SevenNet-0 (machine-learned potential) gives a neutral tin vacancy (site 2 of 2) in Sn₃GeO₈ (C2/m) (36 atoms per supercell, pure elements as reference) a ΔE_f of 11.1 eV.